crystal & functional & remark & log10 of the desorption rate constant in s⁻¹ (200 °C) & log10 of the desorption rate constant in s⁻¹ (300 °C) & log10 of the desorption rate constant in s⁻¹ (400 °C) \\
\hline
MoOBr$_2$ on Mo(110) & detailed balance with unit sticking on optB88-vdW//rev-vdW-DF2 & the same calculation in rev-vdW-DF2 missed its lab check on binding energies; some starts fell apart, so it may be short-lived & -35.7 & -26.3 & -19.7 \\